monoclinic RuPS(100) [P2₁/c] (16.0 Å thick layer) was studied in DFT (LDA) (remark: doubtful: it includes the strain energy of another functional's geometry), where its surface energy equals 1.50 J/m2.